Task: estimate the PET-OMAD-S (machine-learned potential) result for cubic SnY3Sb4 [Pm-3m, No. 221] (remark: doubtful: the cell and its end members may not have kept one structure).
Answer: E_mix (ref. SnSb and YSb, both Fm-3m) 81.49 meV atom⁻¹